Simulation summary

According to r2SCAN, NdNi12B6 in Cmc21 has a mean Bader charge (Nd) of 1.73 e, a mean Bader charge (Ni) of 0.00 e and a mean Bader charge (B) of -0.29 e.

At the r2SCAN level, BaPt2Cd4 in P42/mnm shows a states at the Fermi level per eV per atom of its element (Ba 5d) of 0.43, a states at the Fermi level per eV per atom of its element (Pt 5d) of 0.17 and a states at the Fermi level per eV per atom of its element (Cd 4d) of 0.006.

At the r2SCAN level, LaPt2Sn in P63/mmc shows a calculated band gap of 0.00 eV.

At the r2SCAN level, CuPdO2 in Pmna shows an electron effective mass of 2.20 m_e.

According to r2SCAN, CaScZnGa in F-43m has a calculated band gap of 0.00 eV.

According to r²SCAN shifted to the HSE06 gap, La2B4O9 in P-1 has a refractive index at 589 nm (at 47° from b) of 1.79, a refractive index at 589 nm (at 27° from a) of 1.82 and a refractive index at 589 nm (at 38° from c) of 1.83.

At the r2SCAN level, MgRh2PtB in P4/mmm shows a permittivity at 633 nm (ε1) of -0.72 and a permittivity at 633 nm (ε2) of 30.

At the r2SCAN level, La3OS3 in Pnma shows a nearest neighbours (La–O) of 2.35 Å and a nearest neighbours (La–S) of 2.88 Å.

At the r2SCAN level, Ba2MgO2Cl2 in I4/mmm shows a formation energy of -2.89 eV/atom.

According to HSE06, Ca2MgNpO6 in P21/c has a calculated least direct gap of 4.09 eV.

At the r²SCAN+U level, Rb2UCl4F2 in C2/m shows a hole mass (along b) of 5.7 m_e, a hole mass (at 4° from c) of 21 m_e and a hole mass (at 4° from the normal to the bc plane) of 31 m_e.

According to r²SCAN shifted to the HSE06 gap, La2YInO6 in P21/c has a refractive index at long wavelengths of 2.00, an electronic permittivity of 4.02, a refractive index at 589 nm of 2.04, a birefringence at long wavelengths of 0.044, a birefringence at 589 nm of 0.046 and a Abbe number of 40.

According to r2SCAN, Rh3PtB2 in Pm has a nearest neighbours (Rh–B) of 2.08 Å and a nearest neighbours (Pt–B) of 2.15 Å.

At the r2SCAN level, La2AuAl7 in P4mm shows a states at the Fermi level per eV per atom of its element (La 5d) of 0.35, a states at the Fermi level per eV per atom of its element (La 4f) of 0.086, a states at the Fermi level per eV per atom of its element (Au 5d) of 0.032 and a states at the Fermi level per eV per atom of its element (Al 3p) of 0.16.

According to r2SCAN, Th2CoNiSi4 in Amm2 has an interband ε2 (0.5 eV) of 68, an interband ε2 (0.75 eV) of 45, an interband ε2 (1 eV) of 34, an interband ε2 (1.25 eV) of 30, an interband ε2 (1.5 eV) of 25 and an interband ε2 (2 eV) of 19.

According to r²SCAN+SOC, Ca3Ce2ThP6 in C2/m has a r2SCAN gap with the coupling of 0.78 eV.

According to r2SCAN, Ta3Fe in P21/m has a mean Bader charge (Ta) of 0.46 e and a mean Bader charge (Fe) of -1.37 e.

At the r2SCAN level, TiAuB in Cmcm shows a mean Bader basin volume (Ti) of 9.0 Å³, a mean Bader basin volume (Au) of 19.2 Å³ and a mean Bader basin volume (B) of 9.5 Å³.

At the HSE06 level, Ba2Ca(VO)2(PO4)4 in Pc shows a calculated band gap of 3.29 eV.

According to r2SCAN, YbPt4Hg in F-43m has an absorption of a small sphere in water (400 to 700 nm) of 13 μm²/μm³ and an absorption of a small sphere in water (700 to 1350 nm) of 5.8 μm²/μm³.

According to r²SCAN+rVV10, KTl3Cl4 in Cmmm has an electron density of states mass of 0.58 m_e, an effective density of conduction states at 300 K of 1.1e+19 per cm³, a distance to the next conduction band of 0.20 eV, a hole mass of 0.46 m_e, a hole density of states mass of 0.59 m_e and an effective density of valence states at 300 K of 1.1e+19 per cm³.

At the r2SCAN level, SrCaZn2As3 in C2/m shows an electron density of states mass of 0.63 m_e, an effective density of conduction states at 300 K of 1.2e+19 per cm³, a distance to the next conduction band of 0.11 eV, a hole mass of 0.43 m_e, a hole density of states mass of 1.1 m_e and an effective density of valence states at 300 K of 2.8e+19 per cm³.

At the r2SCAN level, Zr5Sn3O in P63/mcm shows an absorption of a small sphere in water (400 to 700 nm) of 13 μm²/μm³ and an absorption of a small sphere in water (700 to 1350 nm) of 5.7 μm²/μm³.

At the r²SCAN+rVV10 level, C15H15N5O4 in P-1 shows a calculated band gap of 1.49 eV.